DFT results

magnesium atom replacing tungsten in a free-standing 2H-WSe₂ monolayer
functional: r²SCAN+rVV10
remark: such values missed their lab check
transition level above valence band (+1/0): -0.02 eV
transition level below conduction band (+1/0): 1.72 eV
transition level relative to the vacuum level (+1/0): -5.36 eV
transition level above valence band (0/-1): 0.78 eV
transition level below conduction band (0/-1): 0.92 eV
transition level relative to the vacuum level (0/-1): -4.56 eV

amorphous SiO2 with 4.1 Si-CH3 per nm², etch step (*O)2Si(CH3)2 + HF(g) + HF(g) → (*O)SiF(CH3)2 + *OH + HF(g) (HF breaking the Si-O back bond, with a second HF as the proton's relay), at the Si that starts bonded to O at 1.64, O at 1.65, C at 1.84 and C at 1.85 Å, whose 1.65 Å bond breaks, 1.45 nm² cell
functional: transition-state theory on RPBE//r²SCAN+rVV10
remark: r2SCAN+rVV10 missed its lab check on barriers; may include the release of crowding strain; one patch of a glass that a learned potential made; one site of one small amorphous model
log10 of the rate constant of crossing the barrier in s⁻¹ (from the adsorbed state, 25 °C): -9.9
log10 of the rate constant of crossing the barrier in s⁻¹ (from the adsorbed state, 250 °C): -0.8
log10 of the rate constant of crossing the barrier in s⁻¹ (from the adsorbed state, 600 °C): 4.0

protolytic elimination of HCl from CrO₂Cl₂ + HCOOH to form CrO₂(HCOO)Cl in the gas phase
functional: ωB97X-D3(BJ)
activation entropy at 298 K and 1 bar (from separated reactants, singlet path): -174.1 J/(mol K)
zero-point contribution to the activation enthalpy (from separated reactants, singlet path): -8.1 kJ/mol

amorphous Ga-Zn oxide (Ga:Zn = 2:1), O atom (bonded to 3 Ga and 1 Zn; 3.51 Å from the defect) at an O vacancy (charge +2; the missing O was bonded to 2 Ga and 2 Zn; nearest metals Ga at 1.8 Å, Zn at 2.3 Å, Zn at 2.6 Å, Ga at 2.6 Å and Zn at 3.0 Å)
functional: HSE06 on r²SCAN geometries
remark: such values missed their lab check; a learned potential made the glass; includes a lasting rearrangement of the glass; the sign means little, as η is near 1
quadrupole coupling C_Q of ¹⁷O: 2.69 MHz

pristine Ru(0001), reaction [C2H3O2]* + MoCl5 → Cl* + [C2H3O2]MoCl4* at a full inhibitor layer of acetic acid (bound by AcOH → C2H3O2* + ½ H2; 7.6 per nm²), at a gas pressure of 10 Pa, in a 1.57 nm² simulation cell
functional: transition-state theory on optB88-vdW//r²SCAN+rVV10
remark: not checked against measurements; each molecule is taken to wait as the bound ion; the adsorbed precursor is ionized, so this holds only at about one per cell; with estimated vibrations
log10 of the rate constant of the reaction from the adsorbed state in s⁻¹ (400 °C): -6.9

hydroxylated monoclinic HfO2(-111), with 2.3 terminal OH and 2.3 bridging OH per nm², surface O atom (bonded to W of the adsorbate; accepting an H bond from O; 1.0 Å above the adsorbate-free surface's top heavy atom) beside the adsorbed product of the step O-H* + WF6 → O-WF5* + HF, coverage 0.76 per nm²
functional: PBEsol ΔSCF on r²SCAN+rVV10 geometries
remark: its lab check passed, but had no case like this; the product may have lower forms
core-level O 1s binding energy (from the vacuum level of the adsorbate-free surface, calibrated to one measured line): 536.39 eV
core-level O 1s binding-energy shift (relative to the substrate's own line): 1.04 eV

amorphous oxide with a metal composition of In:Ga:Zn = 4:2:3, O atom (bonded to 1 Ga and 3 Zn at 1.86 to 2.22 Å), defect-free, melt-quenched sample 2
functional: r2SCAN meta-GGA
remark: such values missed their lab check; a learned potential made the glass
quadrupole coupling C_Q of ¹⁷O: 3.32 MHz
field-gradient asymmetry η: 0.64

gas-phase reaction Hf(NMe2)3(NEtMe) → HfH(NMe2)3 + MeN=CHMe
functional: transition-state theory on CCSD(T)//PBE0-D3(BJ)
remark: not checked against measurements; the saddle lies below the separated products
log10 of the high-pressure rate constant in s⁻¹ (200 °C): -5.5
log10 of the high-pressure rate constant in s⁻¹ (300 °C): -2.2
log10 of the high-pressure rate constant in s⁻¹ (400 °C): 0.1

amorphous oxide with a metal composition of In:Ga:Zn = 3:1:1, In atom (bonded to 6 O at 2.12 to 2.36 Å), defect-free, melt-quenched sample 3
functional: r²SCAN with semicore states
remark: such values missed their lab check, which had only other elements; a learned potential made the glass
quadrupole coupling C_Q of ¹¹⁵In: -227 MHz

c-BN, Ruᵢ defect, in the lowest-lying minimum on its diffusion path
functional: DFT (PBEsol)
remark: not checked against measurements
lowest principal value of the elastic dipole (positive if it expands the crystal) (charge +2, Fermi level at the valence band top): 34.2 eV
middle principal value of the elastic dipole (positive if it expands the crystal) (charge +2, Fermi level at the valence band top): 51.9 eV
highest principal value of the elastic dipole (positive if it expands the crystal) (charge +2, Fermi level at the valence band top): 74.4 eV

[Fe(C₂H₃N₃)(OH)(H₂O)₄]2+ in water, octahedral, sextet, ligand bound by 1 ring N, protonated at ring N; ligand, in any protonation state: 1,2,4-triazole
functional: B3LYP-D4/C-PCM with 12 explicit outer waters
mean bond length from Fe to the ligand's ring N: 2.112 Å
mean bond length from Fe to hydroxide: 1.850 Å
mean bond length from Fe to water: 2.123 Å
number of hydrogen bonds donated to the outer waters: 10
number of hydrogen bonds accepted from the outer waters: 3

O₂* → 2 O* on acac-precovered Rh(111) (1.3 acac/nm²), 1.57 nm² cell, acac: acetylacetonate
functional: optB88-vdW//rev-vdW-DF2
remark: not checked against measurements
reaction energy (each species adsorbed separately): -2.65 eV

amorphous Si₃N₄, surface groups: 4.3 NH₂/nm² + 4.3 NH/nm², reaction [C5HF6O2]* + Ru(tmm)(CO)3 → [C5HF6O2]Ru(tmm)(CO)2* + CO (Ru(tmm)(CO)3 = tricarbonyl(trimethylenemethane)ruthenium) at a full inhibitor layer of hexafluoroacetylacetone (enol) (bound by Hhfac + NH2* → C5HO2F6* + NH3; 1.7 per nm²), at a gas pressure of 10 Pa, in a 1.16 nm² simulation cell
functional: transition-state theory on r²SCAN+rVV10
remark: not checked against measurements; its edge-sharing tetrahedra may be unusually reactive; one patch of a glass that a learned potential made; the slab has a lower form; with estimated vibrations
log10 of the net rate per site in s⁻¹, ignoring competing reactions (150 °C): -19.5
log10 of the net rate per site in s⁻¹, ignoring competing reactions (250 °C): -15.8
log10 of the net rate per site in s⁻¹, ignoring competing reactions (350 °C): -13.3

W((CH₃)₃CN)* → W* + (CH₃)₃CN* on W(110)
functional: harmonic transition-state theory on r²SCAN+rVV10//rev-vdW-DF2
remark: the same calculation in rev-vdW-DF2 missed its lab check on barriers; the saddle has no imaginary mode on a rigid slab; the path may not begin at the reactant's pose
log10 of the backward rate constant in s⁻¹ (300 °C, per site at unit coverages): 3.3

gas-phase reaction InMe2(NiPr2) → InMe2 + NiPr2
functional: a collision-limit estimate on r²SCAN-D4//PBE0-D3(BJ)
remark: not checked against measurements
log10 of an upper bound on the high-pressure rate constant in s⁻¹ (200 °C): -5.4
log10 of an upper bound on the high-pressure rate constant in s⁻¹ (300 °C): -1.0
log10 of an upper bound on the high-pressure rate constant in s⁻¹ (400 °C): 2.2

3C-SiC (F-43m) with Sb on 3.7% of the Si sites (1.8×10²¹ cm⁻³), periodic array of neutral dopants, at the undoped r2SCAN lattice, no spin-orbit coupling
functional: TASK on r²SCAN geometries
remark: not checked against measurements
Fermi level above the conduction band edge: 0.759 eV